We ran B3LYP-D4/C-PCM on the aqueous cleavage of the Si-Ge bond of Si(GeH3)(OH)2-GeH3 (a cluster model of SiGe) by HF (2 further explicit waters, etchant at 1 mol/L, associative path) (remark: this method missed its lab check; ωB97M-V's barriers for Ge and SiGe are far above those from measured etch rates) and found that its ΔG at 25 °C from the lower to the upper of the two points defining the ωB97M-V barrier is 80.7 kJ mol⁻¹. We ran rev-vdW-DF2 on OH adlayer on Al-terminated D0_23 ZrAl3(110) (simulation cell of 1.47 nm² in the surface plane) (remark: not checked against measurements; the surface itself rearranges; at best metastable in rev-vdW-DF2; lies above a mixture of thinner and denser layers in rev-vdW-DF2; may be far too high, as forms that rebuild the surface were set aside) and found that its average formation energy per adsorbate at a coverage of 18.4 nm⁻², relative to gas-phase H2O and H2 is -1.28 eV. When MoO2Cl2* + SiI3* → MoO2Cl* + SiClI3* on Mo5Si3(110) (Si termination) is calculated with harmonic transition-state theory on r2SCAN+rVV10//rev-vdW-DF2 (remark: the same calculation in rev-vdW-DF2 missed its lab check on barriers; close to its periodic image, so may depend on the cell's size; the barrier may be far too high, as the top wasn't joined to the reactant; no saddle, as the path falls straight to the products), the log10 of the forward rate coefficient in s⁻¹ per surface site at 200 °C, for unit coverages of the reactants is 6.4, the log10 of the forward rate coefficient in s⁻¹ per surface site at 300 °C, for unit coverages of the reactants is 7.8, the log10 of the forward rate coefficient in s⁻¹ per surface site at 400 °C, for unit coverages of the reactants is 8.7 and the log10 kb (s⁻¹ per site, unit coverages) at 300 °C is 2.9. When an O atom (bonded to 4 In at 2.08 to 2.24 Å) in amorphous indium gallium oxide with an atomic In:Ga ratio of 2:1 (quenched sample no. 3, free of defects) is calculated with r2SCAN with semicore states (remark: such values missed their lab check; a learned potential made the glass), the ¹⁷O quadrupole coupling constant (C_Q) is 2.32 MHz. When an O atom (bonded to 4 Zn; 2.91 Å from the defect) at interstitial H (charge +1; as a hydroxyl; nearest metals Zn at 2.5 Å, Zn at 2.6 Å, Zn at 2.6 Å, Zn at 2.7 Å and Zn at 2.7 Å) in amorphous gallium zinc oxide with an atomic Ga:Zn ratio of 1:5 is calculated with r2SCAN (remark: such values missed their lab check; a learned potential made the glass; includes a lasting rearrangement of the glass), the ¹⁷O quadrupole coupling constant (C_Q) is -2.56 MHz and the EFG asymmetry parameter η is 0.41. When a PtSSe (S-Pt-Se from the bottom) on PtSe2 bilayer with the PtSe2 layer on AbC and the PtSSe layer on BcA sites (registry given bottom first, anions in caps, strained to a shared lattice constant a) is calculated with HSE06-D3(BJ) on r2SCAN+rVV10 geometries (remark: not checked against measurements), the electrostatic potential difference (vacuum above minus vacuum below) is 649.3 mV. We ran r2SCAN+rVV10 on the reaction Ga* + 3 F* + 3 SiI4(g) → GaI3(g) + 3 SiFI3(g) at the added Ga atom (originally bonded to 6 F) on GaF3(01-12) with one added GaF3 unit (2.01 nm² cell) (remark: this method missed its lab check on which materials etch) and found that its net reaction energy per atom removed is -0.44 eV. When Si2H6 adsorbed on Ir(111) already carrying 7.8 Cl adatoms per square nanometre (simulation cell of 1.03 nm² in the surface plane) is calculated with r2SCAN+rVV10//rev-vdW-DF2 (remark: the same calculation in rev-vdW-DF2 missed its lab check on clean surfaces; the layer rearranges into a higher form than its reference, and a lower one may exist; a pose with a barely broken bond is lower; an adsorbed state may be short-lived; it may split as it lands; the search may have missed a lower arrangement of the layer), the adsorption energy, with more negative values meaning stronger binding is -0.82 eV. We ran HSE06-D3(BJ)//r2SCAN+rVV10 on the reaction O-H* + GeI4 → O-GeI3* + HI (first ligand exchange) on (-111) surface of monoclinic HfO2, hydroxylated with 2.3 terminal and 2.3 bridging OH per nm² (periodic cell with a 1.31 nm² cross section) (remark: r2SCAN+rVV10 missed its lab check on barriers; the saddle may be that of another motion) and found that its Ea, measured from an intermediate is 0.44 eV, its ETS relative to the separated reactants is -1.12 eV, its reverse activation energy from an intermediate is 0.54 eV and its overall activation energy (maximum energy increase from any state to any later state, including desorption) is 1.03 eV. We ran ωB97M-V//ωB97X-D3(BJ) on the gas-phase oxygen transfer Ir(Me-amd)(CO)2 + N2O → IrO(Me-amd)(CO)2 + N2 (Me-amd: N,N'-dimethylacetamidinate) (remark: spin-contaminated) and found that its Eckart κ(T) for the highest transition state at T = 100 °C is 1.3, its Eckart κ(T) for the highest transition state at T = 200 °C is 1.2, its Eckart κ(T) for the highest transition state at T = 300 °C is 1.1 and its Eckart κ(T) for the highest transition state at T = 400 °C is 1.1. When ZnO:Pb (P63mc, [Pb] = 2.6×10²¹ cm⁻³, 6.25% of Zn sites) (periodically repeated neutral dopants, lattice constants fixed at the undoped r2SCAN values, no SOC) is calculated with TASK on r2SCAN geometries (remark: not checked against measurements), the calculated average energy of the dopant-induced band in the gap above Ev is 0.51 eV, the calculated minimum energy E_min of the impurity-derived gap states (vs. VBM) is 0.02 eV, the calculated maximum energy of the in-gap impurity band (IB), referenced to Ev is 0.68 eV, the occupancy of the in-gap impurity band is 100 %, the fraction of the in-gap impurity band localized on Pb is 22 % and the proportion of the impurity-induced gap states on the lead atom's nearest neighbours is 56 %. We ran binary-encounter-Bethe (BEB) theory on G0W0 levels//ωB97X-D3(BJ) on gaseous VCpF (name: (cyclopentadienyl)fluorovanadium) (remark: not checked against measurements) and found that its ionization rate constant Kiz for Maxwellian electrons at Te = 2 eV is 6.3e-16 m³/s, its ionization rate constant Kiz for Maxwellian electrons at Te = 3 eV is 4.2e-15 m³/s, its ionization rate constant Kiz for Maxwellian electrons at Te = 5 eV is 2.4e-14 m³/s and its ionization rate constant Kiz for Maxwellian electrons at Te = 10 eV is 1.2e-13 m³/s.